DFT results

Formula & Symmetry & Case & Functional & Remark & Result \\
\hline
B2 CoFe & Pm-3m, cubic & (1 1 0) facet, 9.9 Å film & PBEsol & - & average distance from each atom to its closest neighbor 2.397 Å; distance between the top and bottom atomic planes of the slab 8.017 Å; smallest interatomic separation 2.340 Å \\
W2MoSi6 & Fmmm & (110) surface, 3.9 Å film & PBE & - & average distance from each atom to its closest neighbor 2.389 Å; distance between the top and bottom atomic planes of the slab 3.909 Å; smallest interatomic separation 2.330 Å \\
Au3CuSn4 & C2/m, monoclinic & (1 0 0) facet, 5.4 Å film & PBEsol & - & average distance from each atom to its closest neighbor 2.658 Å; distance between the top and bottom atomic planes of the slab 5.106 Å; smallest interatomic separation 2.554 Å \\
ordered InP0.6As0.4 & I-4m2, tetragonal & (1 0 0) facet, 8.6 Å film & PBE & - & average distance from each atom to its closest neighbor 2.586 Å; distance between the top and bottom atomic planes of the slab 7.125 Å; smallest interatomic separation 2.544 Å \\
tetragonal ZrOS & P4/nmm & (100) surface, 3.6 Å film & PBE & - & average distance from each atom to its closest neighbor 2.263 Å; distance between the top and bottom atomic planes of the slab 2.922 Å; smallest interatomic separation 2.106 Å \\
LiRuGa2 & Fm-3m, cubic & (1 1 0) facet, 8.6 Å film & PBE & - & average distance from each atom to its closest neighbor 2.576 Å; distance between the top and bottom atomic planes of the slab 6.735 Å; smallest interatomic separation 2.527 Å \\
ordered Hf0.5Zr0.5Si & - & (010) surface slab, about 11 Å thick (on the ordered crystal's own axes), with Ta for the outermost Zr & PBE & - & average distance from each atom to its closest neighbor 2.558 Å; thickness between the outermost atoms 9.484 Å; separation between a replacement atom and the closest atom in the rest of the thin film 2.515 Å \\
ZrPtSe4 & - & two-dimensional structure & PBEsol & - & average distance from each atom to its closest neighbor 2.562 Å; thickness between the outermost atoms 3.229 Å; Pt–neighbour distance averaged over the 6 closest atoms 2.538 Å; Zr–neighbour distance averaged over the 6 closest atoms 2.676 Å \\
wurtzite AlP & P63mc & (11-20) surface, 9.7 Å film & r2SCAN & - & average distance from each atom to its closest neighbor 2.330 Å; distance between the top and bottom atomic planes of the slab 8.015 Å; smallest interatomic separation 2.288 Å \\
MnP-type NiSi & Pnma & (001) surface, 5.5 Å film & PBEsol & - & average distance from each atom to its closest neighbor 2.227 Å; distance between the top and bottom atomic planes of the slab 3.910 Å; smallest interatomic separation 2.203 Å \\
SiC & Ama2, orthorhombic & (1 0 0) facet, 8.6 Å film & PBEsol & - & average distance from each atom to its closest neighbor 1.726 Å; distance between the top and bottom atomic planes of the slab 8.380 Å; smallest interatomic separation 1.324 Å \\
trigonal Te & P3121 & (0001) surface, 18.0 Å film & PBEsol & doubtful & average distance from each atom to its closest neighbor 3.058 Å; smallest interatomic separation 3.045 Å \\
BiSbSeTe2 & R3m, rhombohedral & two-dimensional structure, 2 layers & PBE+D3(BJ) & - & average distance from each atom to its closest neighbor 2.975 Å; thickness between the outermost atoms 17.17 Å; average interlayer spacing 9.843 Å \\
AgCrP2Se6 & C2, monoclinic & two-dimensional structure, 1 layer & rev-vdW-DF2 & - & average distance from each atom to its closest neighbor 2.327 Å; thickness between the outermost atoms 3.398 Å; length of lattice vector a 6.330 Å \\
rutile GeO2 & P42/mnm & (001) surface, 7.3 Å film & PBE & - & average distance from each atom to its closest neighbor 1.858 Å; distance between the top and bottom atomic planes of the slab 6.189 Å; smallest interatomic separation 1.820 Å \\
PdNi & - & (110) surface slab, about 9 Å thick ({100} on the underlying cubic axes), with Cu for the outermost Pd & PBEsol & - & average distance from each atom to its closest neighbor 2.491 Å; thickness between the outermost atoms 7.285 Å; separation between a replacement atom and the closest atom in the rest of the thin film 2.484 Å \\
beta-Y2Si2O7 & C2/m & (110) surface, 10.7 Å film & PBEsol & - & average distance from each atom to its closest neighbor 1.739 Å; distance between the top and bottom atomic planes of the slab 9.633 Å; smallest interatomic separation 1.622 Å \\
TiPd2Zn & P4/mmm, tetragonal & (1 1 0) facet, 9.1 Å film & PBEsol & - & average distance from each atom to its closest neighbor 2.599 Å; distance between the top and bottom atomic planes of the slab 7.249 Å; smallest interatomic separation 2.548 Å \\
CeFeCoP2 & I-4m2 & (100) surface, 5.6 Å film & PBE & doubtful & average distance from each atom to its closest neighbor 2.296 Å; distance between the top and bottom atomic planes of the slab 4.213 Å; smallest interatomic separation 2.103 Å \\
FeB-type HfSi & - & (1 0 0) facet, 10.2 Å film & r2SCAN & - & average distance from each atom to its closest neighbor 2.545 Å; distance between the top and bottom atomic planes of the slab 8.637 Å; smallest interatomic separation 2.423 Å \\
ordered In0.5Al0.5As & P3m1, trigonal & (11-20) facet, 8.3 Å film & r2SCAN & - & average distance from each atom to its closest neighbor 2.482 Å; distance between the top and bottom atomic planes of the slab 6.970 Å; smallest interatomic separation 2.414 Å \\
Na2LiTe3 & Cmcm & (100) surface, 21.1 Å film & PBEsol & - & average distance from each atom to its closest neighbor 3.026 Å; distance between the top and bottom atomic planes of the slab 18.37 Å; smallest interatomic separation 2.964 Å \\
FeCo2Zn & P4/mmm, tetragonal & (1 1 0) facet, 8.1 Å film & PBE & - & average distance from each atom to its closest neighbor 2.407 Å; distance between the top and bottom atomic planes of the slab 6.470 Å; smallest interatomic separation 2.367 Å \\
CdMnSe2 & R3m, rhombohedral & (11-20) facet, 4.3 Å film & PBE & - & average distance from each atom to its closest neighbor 2.509 Å; distance between the top and bottom atomic planes of the slab 2.671 Å; smallest interatomic separation 2.473 Å \\